formula; symmetry; system; functional; remark; result
PdNiCo8; No. 156; -; DFT-r2SCAN; -; "N(E) within ~0.2 eV of EF 0.656 states/eV per atom; spin polarization near the Fermi level -60.77 %; largest single-site spin moment (m_max) 1.907 μB"
Ag3Au2Sc2; No. 12; -; DFT-r2SCAN; -; N(E) within ~0.2 eV of EF 0.330 states/eV per atom
Co4TaSi5; No. 123; on the lattice of TaCo4Al5; DFT-PBEsol; -; "N(E) within ~0.2 eV of EF 0.740 states/eV per atom; spin polarization near the Fermi level -37.99 %; largest single-site spin moment (m_max) 0.658 μB"
WTaS3Se; No. 160; -; r²SCAN+D3(BJ); -; N(E) within ~0.2 eV of EF 0.408 states/eV per atom
TaS2; No. 166; at 6 GPa; M06-SX; -; "N(E) within ~0.2 eV of EF 0.319 states/eV per atom; average vF 7.935 10⁵ m/s"
Al4Pd3AgCa2; No. 115; -; DFT (LDA); -; N(E) within ~0.2 eV of EF 0.552 states/eV per atom
InZr5; No. 65; -; DFT-PBEsol; -; N(E) within ~0.2 eV of EF 1.139 states/eV per atom
antiperovskite InSc3N; -; +2.4% biaxial strain in the (111) plane; DFT (LDA); -; N(E) within ~0.2 eV of EF 0.508 states/eV per atom
AgPdHf; No. 107; -; DFT-HSE06; -; "N(E) within ~0.2 eV of EF 0.257 states/eV per atom; average vF 7.283 10⁵ m/s"
TaPdF6; No. 225; at 2 GPa; DFT-r2SCAN; doubtful: the average over energy may be far from the value at the Fermi level itself, and can even change the other way; N(E) within ~0.2 eV of EF 1.035 states/eV per atom
VSi4C5; No. 160; on the lattice of HfSi4C5; LAK; -; "N(E) within ~0.2 eV of EF 0.113 states/eV per atom; spin polarization near the Fermi level 96.62 %; largest single-site spin moment (m_max) 1.018 μB"
Hf5Co4Ge; P4/mmm; -; DFT (LDA); -; "N(E) within ~0.2 eV of EF 0.987 states/eV per atom; largest single-site spin moment (m_max) 0.000 μB"
C15 Cr2Nb; -; at 3 GPa; mBEEF; -; N(E) within ~0.2 eV of EF 1.070 states/eV per atom
ReTa2; No. 139; on the lattice of Ta2Cr; MS-PBEl; -; "N(E) within ~0.2 eV of EF 0.327 states/eV per atom; average vF 8.451 10⁵ m/s"
CuTbAs2; No. 129; +0.75% biaxial strain in the (001) plane; DFT-r2SCAN; -; "N(E) within ~0.2 eV of EF 1.226 states/eV per atom; spin polarization near the Fermi level -78.73 %; largest single-site spin moment (m_max) 5.989 μB; energy difference ΔE with respect to the unstrained lattice 1.123 meV/atom; mean biaxial stress (tension positive) 1.300 GPa"
GaSnBi; I4mm; +0.5% biaxial strain in the (100) plane; DFT-HSE06; -; "N(E) within ~0.2 eV of EF 0.392 states/eV per atom; average vF 13.11 10⁵ m/s; energy difference ΔE with respect to the unstrained lattice 0.253 meV/atom; mean biaxial stress (tension positive) 0.458 GPa"
Ga3Co2Fe; No. 123; +3% biaxial strain in the (001) plane, other dimensions held; MVS; doubtful: the cells may be in different spin or electronic states, so their differences needn't come from the stated change; "N(E) within ~0.2 eV of EF 0.837 states/eV per atom; spin polarization near the Fermi level -42.97 %; largest single-site spin moment (m_max) 2.420 μB"
Al2In2PAs3; No. 65; -; DFT-r2SCAN; -; N(E) within ~0.2 eV of EF 0.445 states/eV per atom
GaNiGe2O6; No. 146; on the lattice of NiGaPb2O6; TM; -; "N(E) within ~0.2 eV of EF 0.239 states/eV per atom; spin polarization near the Fermi level -26.10 %; largest single-site spin moment (m_max) 1.608 μB"
PbRhF6; R-3m; on the lattice of BaRhF6; DFT-r2SCAN; -; "N(E) within ~0.2 eV of EF 0.707 states/eV per atom; spin polarization near the Fermi level -99.73 %; largest single-site spin moment (m_max) 0.675 μB"
Au2PtSc3; No. 123; on the lattice of Sc3PtNi2; DFT-PBEsol; doubtful; N(E) within ~0.2 eV of EF 0.734 states/eV per atom
BiBaF6; No. 166; -; r²SCAN+rVV10; -; N(E) within ~0.2 eV of EF 0.454 states/eV per atom
W4Ta5; No. 164; -; MS-PBEl; -; N(E) within ~0.2 eV of EF 0.780 states/eV per atom
W3Si4; I4/mmm; -; MN12-L; -; N(E) within ~0.2 eV of EF 0.175 states/eV per atom
PdTi; No. 129; on the lattice of TiAg; DFT-PBEsol; -; "N(E) within ~0.2 eV of EF 1.160 states/eV per atom; average vF 2.301 10⁵ m/s"
Fe3C; No. 167; spins up-up-down; DFT-r2SCAN; -; "N(E) within ~0.2 eV of EF 0.657 states/eV per atom; spin polarization near the Fermi level 33.94 %; largest single-site spin moment (m_max) 2.567 μB"
TiRu4Nb3; No. 139; -; WC; -; N(E) within ~0.2 eV of EF 0.939 states/eV per atom
NbTa3; No. 63; -; WC; -; N(E) within ~0.2 eV of EF 1.356 states/eV per atom
NiNbAs; No. 189; -; PBEsol+SOC; -; N(E) within ~0.2 eV of EF 0.644 states/eV per atom
Ni3Co5Pt2; No. 156; at 20 GPa; DFT-r2SCAN; -; "N(E) within ~0.2 eV of EF 0.872 states/eV per atom; spin polarization near the Fermi level -69.34 %; largest single-site spin moment (m_max) 1.981 μB"
Pt6CrSb; No. 123; -; DFT-r2SCAN; -; "N(E) within ~0.2 eV of EF 0.951 states/eV per atom; spin polarization near the Fermi level 46.84 %; largest single-site spin moment (m_max) 3.446 μB"
Cr3Si-type Nb3Si; -; +2.4% biaxial strain in the (111) plane; DFT-r2SCAN; -; "N(E) within ~0.2 eV of EF 1.226 states/eV per atom; energy difference ΔE with respect to the unstrained lattice 14.15 meV/atom; mean biaxial stress (tension positive) 5.741 GPa"